| Formula | Case | Functional | Remark | Overall barrier height, largest energy difference between any state and a later, higher one, counting desorption [eV] |
|---|---|---|---|---|
| monoclinic HfO2(-111) ALD starting surface with 2.3 terminal hydroxyls and 2.3 bridging hydroxyls (OH) per nm² | reaction O-H* + Mn(EtCp)2 → O-Mn(EtCp)* + EtCpH (first ligand exchange), 1.31 nm² slab cell | HSE06-D3(BJ)//r2SCAN+rVV10 | r2SCAN+rVV10 missed its lab check on barriers; a lower path may exist | 0.67 |
| SiO2(101) surface (α-cristobalite) bearing 4.9 OH/nm² as single silanols | reaction O-SiH2(NHtBu)* + OH → O-SiH2(OH)* + NHtBu (ligand's substitution by a radical; following O-H* + SiH2(NHtBu)2 → O-SiH2(NHtBu)* + tBuNH2; the grafted Si is bonded to one O of the surface), 1.63 nm² slab cell | RPBE//r2SCAN+rVV10 | not checked against measurements; no saddle was found | 0.21 |